{"formula": "clean 2×1-reconstructed Si0.5Ge0.5(001) surface", "case": "band of the Si-H stretch of SiH bonded to two Ge and Si (one mode per cell) at the reacting site after the step Si2H6(g) → Si2H5* + H* (at the two atoms of one dimer (bare Si and bare Si)), lateral cell size 2.5 nm²", "xc": "GGA-PBEsol", "remark": "not checked against measurements; the product may have lower forms; rough, from few k-points", "total in-plane IR intensity per cell (both components added) [km/mol]": 12}
{"formula": "W30Si45N25 in amorphous form", "case": "quenched from the melt", "xc": "r²SCAN on PBEsol geometries", "remark": "not fully relaxed; a learned potential made the glass", "N(E_F) [states/(eV atom)]": 0.29}
{"formula": "monoclinic zirconium(IV) oxide", "case": "substitutional Mg impurity at the Zr site paired with a substitutional F impurity at the O site, charge 0, spin 1/2, on the O site with 3 Zr at a mean 2.09 Å, about C1 symmetry, nucleus: O with 1 Mg at 2.18 Å and 2 Zr at 2.20 to 2.25 Å, with the most spin", "xc": "HSE", "remark": "this charge is never the stable one", "p contribution to the site's PAW-sphere spin magnetisation [electrons]": 0.690}
{"formula": "hydroxylated rutile SnO2(110), with 4.7 terminal OH and 4.7 bridging OH per nm²", "case": "surface Sn atom (bonded to 5 O, and to S of the adsorbate; 1.9 Å below the adsorbate-free surface's top heavy atom) beside the adsorbed product of the step OH* + H2S → SH* + H2O, coverage 0.78 per nm²", "xc": "r²SCAN on r²SCAN+rVV10 geometries", "remark": "the product may have lower forms", "ground-state Bader charge of Sn [e]": 2.39, "q_Bader(Sn) with the core hole (hole charge included) [e]": 2.64}
{"formula": "the gas-phase reaction CH3CH2NCH2 → C2H5 + CH2N", "xc": "a collision-limit estimate on ωB97M-V//PBE0-D3(BJ) with Lindemann falloff", "remark": "not checked against measurements", "log₁₀ k_ub (s⁻¹), upper bound at T = 300 °C and p(N2) = 100 Pa": -8.7}
{"formula": "aqueous conversion of [La(C2H7O7P2)(H2O)7]²⁺ (tricapped trigonal prismatic, singlet, ligand bound by 2 phosphoryl O, protonated at alcohol O and phosphoryl O ×3) to [La(C2H7O7P2)(H2O)8]²⁺ (capped square antiprismatic, singlet, ligand bound by 1 phosphoryl O, protonated at alcohol O and phosphoryl O ×3)", "case": "balanced by liquid water; ligand, in any protonation state: 1-hydroxyethane-1,1-diphosphonate", "xc": "ωB97M-V/SMD//B3LYP-D4 with 12 explicit outer waters and a learned potential's vibrations", "remark": "not checked against measurements; unsure by about 10 kJ/mol", "standard Gibbs energy difference (products − reactants) at 25 °C [kJ mol⁻¹]": 29.0}
{"formula": "amorphous In-Ga-Zn oxide (In:Ga:Zn = 3:2:1)", "case": "O atom (bonded to 2 In and 1 Ga; 2.86 Å from the defect) at an O vacancy holding one H (charge +1; as H on metal; the missing O was bonded to 1 In, 1 Ga and 1 Zn; nearest metals Ga at 1.8 Å, Zn at 1.9 Å, In at 2.3 Å, Ga at 3.2 Å and Ga at 3.5 Å)", "xc": "r²SCAN", "remark": "such values missed their lab check; a learned potential made the glass", "¹⁷O C_Q [MHz]": 4.79, "η_Q": 0.51}
{"formula": "the gas-phase protolysis VOCl3 + (CH3)2NNH2 → VO(CH3N(CH3)NH)Cl2 + HCl", "xc": "ωB97X-D3(BJ)", "Δ_rS(298 K, 1 bar) [J/(mol K)]": -33.1, "ΔZPE of reaction [kJ mol⁻¹]": -9.4}
{"formula": "rearranged, fluorinated (10-10) surface of wurtzite ZnO with fluorine on it, after exchange of 4.5 oxygen atoms per square nanometer for 2 F each", "case": "lateral cell area of 1.34 nm²", "xc": "r²SCAN+rVV10", "remark": "a rebuilt layer, which a real surface needn't reach", "ΔV_vac relative to the unmodified surface, referenced to the bulk-like potential in the slab interior [eV]": -0.06}
{"formula": "holmium-doped ZrO2, antipolar orthorhombic phase (Pbca), 6.25% of cation sites doped, 1.56% of oxygen sites vacant as compensation", "case": "cell and ions relaxed to zero stress, single Zr30Ho2O63 SQS cell", "xc": "r²SCAN+rVV10", "remark": "not checked against measurements", "energy relative to the polar orthorhombic Pca2_1 phase [meV per formula unit]": -9.0}
{"formula": "TiHCl3 + SiH4 → TiH2Cl2 + SiH3Cl (gas-phase ligand exchange)", "xc": "transition-state theory with Eckart tunneling on r²SCAN-D4//ωB97X-D3(BJ)", "remark": "not checked against measurements", "log10 of the high-pressure-limit rate constant (cm³ molecule⁻¹ s⁻¹) at 100 °C": -27.1, "log10 of the high-pressure-limit rate constant (cm³ molecule⁻¹ s⁻¹) at 200 °C": -24.2, "log10 of the high-pressure-limit rate constant (cm³ molecule⁻¹ s⁻¹) at 300 °C": -22.3, "log10 of the high-pressure-limit rate constant (cm³ molecule⁻¹ s⁻¹) at 400 °C": -21.0}
{"formula": "OH-terminated amorphous SiO2 (4.1 OH nm⁻²)", "case": "band of the O-H stretch of hydrogen-bonded OH bonded to Si (one mode per cell) at the reacting site after the step O-H* + O-HfBr3* → (O)2HfBr2* + HBr (earlier: HfBr4 binds at O-H and loses Br as HBr), lateral cell size 1.5 nm²", "xc": "GGA-PBEsol", "remark": "such values missed their lab check in r2SCAN+rVV10; one small patch, and a learned potential made the glass; the product may have lower forms", "vibrational frequency in the harmonic approximation [cm-1]": 3345}
{"formula": "gaseous SeCl(NHtBu)", "case": "name: (tert-butylamido)chloroselenium", "xc": "r²SCAN-D4//ωB97X-D3(BJ)", "remark": "not checked against measurements", "vertical IE [eV]": 8.39, "electron affinity (adiabatic, anion in loosely held pieces) [eV]": 1.88, "VDE of the anionic complex of weakly interacting fragments [eV]": 3.56}
{"formula": "bixbyite diindium trioxide", "sg": "Ia-3", "case": "missing In atom paired with a substitutional Ga impurity at the In site, at In sites with 6 O neighbors (average 2.19 Å) and 6 O neighbors (average 2.19 Å), spin moment 2 μB in the +1 charge state and 1 μB in the 0 charge state", "xc": "r²SCAN", "remark": "the same atoms are lower as another defect", "generalised configuration coordinate offset ΔQ between the +1 and 0 charge states [amu^½ Å]": 1.27, "largest atomic displacement between the +1 and 0 charge states [Å]": 0.05}
{"formula": "MoO2Br2* → MoO2Br* + Br* on the Si-terminated tetragonal MoSi2(112) surface with 6.5 CH3/nm² preadsorbed", "case": "simulation cell of 1.24 nm² in the surface plane", "xc": "harmonic transition-state theory on optB88-vdW//rev-vdW-DF2", "remark": "the same calculation in rev-vdW-DF2 missed its lab check on clean surfaces' barriers; the surface itself rearranges; the layer rearranges into a higher form than its reference, and a lower one may exist; it may split as it lands; the layer has a lower arrangement that the search missed; the saddle has no imaginary mode on a rigid slab; may include a further rebuilding of the surface; may be too fast, as any rise to the separated fragments isn't counted", "200 °C forward rate constant, log10(k/s⁻¹)": 8.6, "300 °C forward rate constant, log10(k/s⁻¹)": 9.3, "400 °C forward rate constant, log10(k/s⁻¹)": 9.8}
{"formula": "GaN(0001), with OH on three in four of the top Ga atoms and H2O on the rest", "case": "Al atom (in C2H6Al; bonded to 2 C, and to 2 O of the surface) of the adsorbed product of the step O-H* + AlMe3 → O-AlMe2* + CH4, coverage 0.95 per nm²", "xc": "r²SCAN+rVV10", "remark": "the slab has an unscreened polarization field; the surface is metastable, as it has a lower form; the product may have lower forms", "shortest Al–C bond [Å]": 1.96, "max. Al-C bond distance [Å]": 1.99, "closest Al–O contact distance to the surface [Å]": 1.86, "largest Al(adsorbate)–O(surface) bond distance [Å]": 1.88, "z − z(top heavy atom of the adsorbate-free surface) [Å]": 1.2}